crystal  symmetry  system  functional  remark  result
Ag2HOI  Pnma  -  PBE+D4  -  reciprocal of the direction-averaged inverse hole effective mass 1.465 mₑ
TaZr2NbO8  P-4m2  at 2.5 GPa  GGA-PBE  doubtful  near-Fermi-level density of states (DOS, window half-width ≈ 0.4 eV) 0.520 states/eV per atom
BaGeCl<sub>4</sub>  P4/nmm  -  LDA  -  computed electronic band gap 2.77 eV
Li<sub>3</sub>BiNi<sub>2</sub>O<sub>6</sub>  C2/m  -  PBE+U  -  highest spin moment of any atom 1.770 μB
WS2  P63/mmc  +1.6% biaxial strain in the (0001) plane, other dimensions held  PET-OMAD-S+D3(BJ) (machine-learned potential)  -  energy relative to the unstrained structure 8.436 meV per atom; mean in-plane normal stress in the tension-positive convention 4.944 GPa
HfSnO<sub>4</sub>  Cmmm  -0.8% isotropic strain within the (010) plane  GGA-PBEsol  -  volume per atom 12.1 A^3/atom
InAlAsN  Pmm2  -1.5% isotropic strain within the (001) plane  PBE+D3  doubtful: the k-mesh, or the interpolation on it, may be too coarse  near-Fermi-level density of states (DOS, window half-width ≈ 0.2 eV) 0.268 states/eV per atom
NbWSe<sub>4</sub>  Cmmm  -  MACE-MPA-0 (machine-learned potential)  -  volume per atom 22.7 A^3/atom